Relaxed structures from a DFT study of a recoiling Te atom in Sb2Te3; tetradymite structure, bonded to 3 Sb, 140-atom cell at 0 K, at r2SCAN+rVV10's lattice, 46° from pointing at a bonded neighbour, on a line that passes 0.2 Å from the Te atom 4.3 Å ahead

They can include metastable forms, forms that only their symmetry keeps from distorting, and reference structures, such as a clean host or a free molecule. Many lattices were held, and may come from another functional. Learned potentials proposed many of the starting structures, and made any amorphous part.

A supercell after a recoil (56 Sb and 84 Te atoms), relaxed in r2SCAN:
140
Lattice="-10.7144 -8.6604 -10.3616 -6.4286 13.6091 -10.3616 8.5715 -12.3719 -10.3616" pbc="T T T"
Te -6.449 -6.079 -27.397
Te -6.48 -11.094 -24.458
Te -8.63 -7.328 -24.459
Te -4.323 -14.824 -24.421
Te -4.327 -7.35 -24.447
Te -6.46 -3.579 -24.406
Te -2.179 -3.617 -24.425
Te -10.768 -3.534 -24.431
Te -12.915 0.087 -24.396
Sb -8.638 -4.843 -22.791
Sb -4.338 -12.334 -22.733
Sb -6.488 -8.622 -22.743
Sb -2.202 -8.559 -22.732
Sb -4.31 -4.902 -22.744
Sb -2.137 -1.156 -22.704
Sb -10.719 -1.045 -22.695
Sb -6.379 -1.187 -22.623
Te -4.335 -9.841 -20.796
Te -6.494 -6.117 -20.811
Te -8.649 -2.369 -20.76
Te -4.348 -2.384 -20.799
Te -2.177 -20.956 -20.698
Te -2.187 -13.51 -20.724
Te -0.045 -9.698 -20.667
Te -2.21 -6.078 -20.726
Te -0.095 -2.425 -20.67
Te -10.733 1.309 -20.701
Te -6.424 1.291 -20.651
Te -2.167 1.301 -20.703
Sb -8.687 -7.438 -18.985
Sb -6.491 -11.131 -18.897
Sb -10.835 -3.634 -18.909
Sb -4.309 -14.773 -18.788
Sb -0.032 -14.747 -18.777
Sb -4.365 -7.357 -18.827
Sb -6.524 -3.668 -18.821
Sb -2.143 -18.444 -18.732
Sb -2.201 -11.043 -18.717
Sb -0.045 -7.311 -18.697
Sb -2.182 -3.678 -18.691
Sb 2.101 -3.596 -18.681
Sb -8.584 0.038 -18.695
Sb -12.892 0.092 -18.698
Sb -4.312 0.084 -18.739
Sb -0.07 0.07 -18.728
Sb -6.416 3.735 -18.679
Sb -15.04 3.807 -18.736
Sb -10.719 3.767 -18.65
Sb -2.143 3.766 -18.723
Te -6.548 -8.702 -17.282
Te -8.765 -4.937 -17.325
Te -2.17 -15.942 -17.057
Te -4.345 -12.302 -17.095
Te -4.406 -4.914 -17.092
Te -10.76 -1.225 -17.065
Te -10.714 6.263 -17.052
Te -6.452 6.272 -17.065
Te -0.083 -12.277 -17.021
Te -2.254 -8.554 -17.044
Te 2.086 -8.483 -16.998
Te -0.059 -4.847 -16.978
Te -6.458 -1.229 -17.043
Te -2.181 -1.175 -17.028
Te 2.092 -1.144 -17.009
Te -12.88 2.55 -16.998
Te -8.572 2.512 -16.97
Te -4.262 2.502 -16.991
Te -0.002 2.57 -17.037
Te -7.129 -4.753 -14.564
Te -6.235 -7.313 -14.182
Te 4.236 -9.876 -14.092
Te 2.085 -6.191 -14.069
Te -0.057 -2.432 -14.091
Te -2.193 1.347 -14.07
Te -8.615 5.052 -14.071
Te -4.371 5.077 -14.075
Te 2.109 -13.562 -14.037
Te -8.711 -9.96 -13.966
Te -0.107 -9.962 -14.014
Te -2.185 -6.169 -14.011
Te -10.703 -6.148 -14.007
Te -10.749 1.353 -14.036
Te -6.467 1.384 -14.01
Te -6.521 8.764 -14.048
Te -4.161 -10.047 -13.929
Te -4.299 -2.261 -13.943
Te -8.688 -2.136 -13.91
Sb -2.151 -11.548 -12.437
Sb 2.093 -11.102 -12.374
Sb 6.409 -11.071 -12.43
Sb 4.262 -7.41 -12.356
Sb 2.106 -3.725 -12.435
Sb -0.045 0.055 -12.414
Sb -2.198 3.85 -12.414
Sb -8.632 7.497 -12.359
Sb -4.367 7.524 -12.357
Sb -6.434 -11.149 -12.287
Sb -8.591 -7.563 -12.271
Sb -0.025 -7.452 -12.323
Sb -10.756 -3.645 -12.313
Sb -2.159 -3.647 -12.324
Sb -4.279 0.172 -12.308
Sb -6.474 3.85 -12.319
Sb -6.518 11.15 -12.287
Sb -4.103 -7.536 -12.211
Sb -6.444 -3.366 -12.195
Sb -8.606 0.271 -12.245
Te 4.243 -4.954 -10.47
Te 2.088 -1.236 -10.479
Te -0.099 2.556 -10.467
Te -2.219 6.332 -10.456
Te 2.114 -8.634 -10.356
Te 6.392 -8.612 -10.371
Te -8.579 -4.863 -10.36
Te -4.339 -4.894 -10.414
Te -0.028 -4.917 -10.409
Te -2.168 -1.162 -10.393
Te -2.072 -8.725 -10.271
Te -6.438 -8.64 -10.293
Te -6.46 -0.954 -10.26
Te -4.337 2.651 -10.331
Te -6.499 6.31 -10.33
Te -4.352 9.975 -10.315
Sb -2.16 -6.217 -8.506
Sb 2.111 -6.163 -8.411
Sb -6.461 -6.109 -8.403
Sb -4.298 -2.394 -8.387
Sb -0.068 -2.446 -8.393
Sb -2.198 1.323 -8.415
Sb -4.347 5.067 -8.41
Sb -6.482 1.38 -8.319
Te -0.032 0.069 -6.76
Te 4.257 -7.337 -6.691
Te -2.177 -3.655 -6.735
Te 2.117 -3.657 -6.739
Te -6.445 -3.615 -6.715
Te -4.31 0.094 -6.68
Te -2.19 3.797 -6.735
Te -4.298 7.55 -6.654
Te -2.161 -1.184 -3.704
